Simulation summary

[r2SCAN ΔSCF on r2SCAN+rVV10 geometries] amorphous Al2O3 with 7.2 F per nm², surface Al atom (bonded to 4 O and F, and to O of the adsorbate; 1.8 Å below the adsorbate-free surface's top heavy atom) beside intact adsorbed RuO4, coverage 0.90 per nm² (remark: its lab check passed, but had no case like this; one small patch, and a learned potential made the glass; the surface is metastable, as it has a lower form): ΔBE(Al 2p3/2) vs. the substrate peak = 0.67 eV, Al 2p3/2 initial-state shift vs. the substrate line = 0.63 eV, relaxation contribution to the Al 2p3/2 chemical shift with respect to the substrate peak = 0.04 eV